{"formula": "GeSi:Ga (37% Si, N_Ga = 10^19.95 cm⁻³, T_growth = 650 °C)", "xc": "VASP (PBEsol with hybrid band edges)", "remark": "in holes, at the solubility limit", "log10 of the doping limit in cm⁻³": 20.00}
{"formula": "Zn-doped AlSb (10^18.7 cm⁻³) grown at 680 °C with an anion share of 0.5", "xc": "Our DFT code (r2SCAN)", "remark": "in holes, at the solubility limit", "log10 of the doping limit in cm⁻³": 20.25}
{"formula": "Na-doped SnSe (10^20.3 cm⁻³) grown at 700 °C with an anion share of 1", "xc": "HSE (33% exact exchange) defect energies in mass action", "remark": "in holes, at the solubility limit", "log10 of the doping limit in cm⁻³": 20.13}
{"formula": "Ga-doped Si (10^19.8 cm⁻³) grown at 680 °C", "xc": "HSE (25% exact exchange in Si, 33% in Ge) defect energies with mass action", "remark": "in holes, at the solubility limit", "log10 of the doping limit in cm⁻³": 18.70}
{"formula": "Cd-doped Ge (10^18 cm⁻³) grown at 900 °C", "xc": "VASP (PBEsol)", "remark": "in holes, at the solubility limit", "log10 of the doping limit in cm⁻³": 19.08}
{"formula": "niobium-doped WS2 with a dopant concentration of 10^20.7 cm⁻³, annealed at 600 °C after growth at 1100 °C, an anion share of 1 and a hydrogen partial pressure of 10^−4 bar", "xc": "VASP (PBEsol with hybrid band edges)", "remark": "hydrogen from H2 or its compound with the anion, whichever gives it the lower chemical potential; in holes, at the solubility limit", "log10 of the doping limit in cm⁻³": 20.42}
{"formula": "gallium-doped zinc-blende SiC (N_Ga = 10^19 cm⁻³, T_growth = 2200 °C, anion share = 1)", "xc": "Our DFT code (r2SCAN)", "remark": "in holes, at the solubility limit", "log10 of the doping limit in cm⁻³": 20.05}
{"formula": "Be-doped GaAs (10^17 cm⁻³) grown at 1000 °C with an anion share of 0.6", "xc": "HSE (33% exact exchange) defect energies in mass action", "remark": "in holes, at the solubility limit", "log10 of the doping limit in cm⁻³": 20.24}
{"formula": "Ga-doped Ge (10^19.8 cm⁻³) grown at 900 °C", "xc": "VASP (PBEsol)", "remark": "in holes, at the solubility limit", "log10 of the doping limit in cm⁻³": 20.96}
{"formula": "InAs with 47% GaAs, doped with 10^18.5 cm⁻³ Zn, grown at 600 °C with anion share 0.6 and 10^−1 bar of hydrogen, annealed at 400 °C", "xc": "VASP (PBEsol with hybrid band edges)", "remark": "in holes, at the solubility limit", "log10 of the doping limit in cm⁻³": 19.46}
{"formula": "WSe2–40% WS2 solid solution with 10^19.5 cm⁻³ Nb doping, grown at 700 °C (anion share 0.8)", "xc": "HSE06 defect energies with mass action", "remark": "in holes, at the solubility limit", "log10 of the doping limit in cm⁻³": 20.42}
{"formula": "As-doped ZnTe (10^19.3 cm⁻³) grown at 1000 °C with an anion share of 0.3", "xc": "Our DFT code (r2SCAN)", "remark": "in holes, at the solubility limit", "log10 of the doping limit in cm⁻³": 20.41}
{"formula": "Ge with 10% Si, doped with 10^18.7 cm⁻³ Ga, grown at 900 °C", "xc": "VASP (PBEsol)", "remark": "in holes, at the solubility limit", "log10 of the doping limit in cm⁻³": 20.93}
{"formula": "4H-SiC with aluminum and tin doping concentrations of 10^16.7 and 10^20 cm^-3, respectively, grown at 2175 °C, an anion share of 0.5 and a hydrogen pressure of 10^−1 bar", "xc": "VASP (PBEsol)", "remark": "hydrogen from H2 or its compound with the anion, whichever gives it the lower chemical potential; in holes, at the solubility limit", "log10 of the doping limit in cm⁻³": 20.61}
{"formula": "zinc-doped GaSb with a dopant concentration of 10^19.95 cm⁻³, annealed at 400 °C after growth at 700 °C, an anion share of 0.7 and a hydrogen partial pressure of 10^−1 bar", "xc": "HSE (33% exact exchange) defect energies in mass action", "remark": "in holes, at the solubility limit", "log10 of the doping limit in cm⁻³": 20.54}
{"formula": "4H-SiC crystal grown at 2100 °C (anion share 0.8) with Al incorporated at 10^18.9 cm⁻³", "xc": "VASP (PBEsol)", "remark": "in holes, at the solubility limit", "log10 of the doping limit in cm⁻³": 20.59}
{"formula": "CuAlO2:Mg (N_Mg = 10^15 cm⁻³, T_growth = 1100 °C, anion share = 1, Cu share = 0.5)", "xc": "VASP (PBEsol)", "remark": "in holes, at the solubility limit", "log10 of the doping limit in cm⁻³": 20.83}
{"formula": "Zn-doped InP (10^17.05 cm⁻³) grown at 800 °C with an anion share of 0.7", "xc": "VASP (PBEsol with hybrid band edges)", "remark": "in holes, at the solubility limit", "log10 of the doping limit in cm⁻³": 18.22}
{"formula": "SiGe:Ga (45% Ge, N_Ga = 10^20.22 cm⁻³, T_growth = 600 °C)", "xc": "Our DFT code (r2SCAN)", "remark": "in holes, at the solubility limit", "log10 of the doping limit in cm⁻³": 20.27}
{"formula": "ZnTe, doped with 10^17.4 cm⁻³ As, grown at 950 °C with anion share 0.5", "xc": "HSE (33% exact exchange) defect energies in mass action", "remark": "in holes, at the solubility limit", "log10 of the doping limit in cm⁻³": 19.31}
{"formula": "zinc-doped GaAs with a dopant concentration of 10^18.1 cm⁻³, annealed at 500 °C after growth at 750 °C, an anion share of 0.2 and a hydrogen partial pressure of 10^−2 bar", "xc": "HSE (33% exact exchange) defect and phase energies in mass action", "remark": "in holes, at the solubility limit", "log10 of the doping limit in cm⁻³": 19.42}
{"formula": "GaP, doped with 10^19.3 cm⁻³ Be, grown at 1000 °C with anion share 0.5 and 10^−1 bar of hydrogen, annealed at 475 °C", "xc": "VASP (PBEsol)", "remark": "in holes, at the solubility limit", "log10 of the doping limit in cm⁻³": 20.43}
{"formula": "Na-doped SnS (10^18.41 cm⁻³) grown at 500 °C with an anion share of 1", "xc": "VASP (PBEsol with hybrid band edges)", "remark": "in holes, at the solubility limit", "log10 of the doping limit in cm⁻³": 20.23}
{"formula": "ZnSe, doped with 10^19.5 cm⁻³ Li, grown at 1000 °C with anion share 1", "xc": "HSE (33% exact exchange) defect energies with mass action", "remark": "in holes, at the solubility limit", "log10 of the doping limit in cm⁻³": 18.57}
{"formula": "B-doped Si (10^18.7 cm⁻³) grown at 900 °C", "xc": "VASP (PBEsol)", "remark": "in holes, at the solubility limit", "log10 of the doping limit in cm⁻³": 19.70}
{"formula": "N-doped Cu2O (10^18 cm⁻³) grown at 950 °C with an anion share of 1", "xc": "Our DFT code (r2SCAN)", "remark": "in holes, at the solubility limit", "log10 of the doping limit in cm⁻³": 20.35}
{"formula": "GaSe, doped with 10^16.5 cm⁻³ Zn, grown at 900 °C with anion share 0", "xc": "VASP (PBEsol with hybrid band edges)", "remark": "in holes, at the solubility limit", "log10 of the doping limit in cm⁻³": 14.70}
{"formula": "CuGaS2:Zn (N_Zn = 10^20.4 cm⁻³, T_growth = 900 °C, anion share = 1, Cu share = 1)", "xc": "Our DFT code (r2SCAN)", "remark": "in holes, at the solubility limit", "log10 of the doping limit in cm⁻³": 21.18}
{"formula": "SnSe with 35% SnS, doped with 10^17 cm⁻³ Ag, grown at 360 °C with anion share 1", "xc": "VASP (PBEsol with hybrid band edges)", "remark": "in holes, at the solubility limit", "log10 of the doping limit in cm⁻³": 18.70}
{"formula": "BP, doped with 10^19.1 cm⁻³ Be, grown at 1100 °C with anion share 0.7", "xc": "Our DFT code (r2SCAN)", "remark": "in holes, at the solubility limit", "log10 of the doping limit in cm⁻³": 18.62}
{"formula": "GaAs–40% AlAs solid solution with 10^19 cm⁻³ Mg doping, grown at 650 °C (anion share 0.3)", "xc": "VASP (PBEsol with hybrid band edges)", "remark": "in holes, at the solubility limit", "log10 of the doping limit in cm⁻³": 17.52}
{"formula": "BAs, doped with 10^18.75 cm⁻³ Be, grown at 900 °C with anion share 1 and 10^0 bar of hydrogen", "xc": "Our DFT code (r2SCAN)", "remark": "in holes, at the solubility limit", "log10 of the doping limit in cm⁻³": 19.52}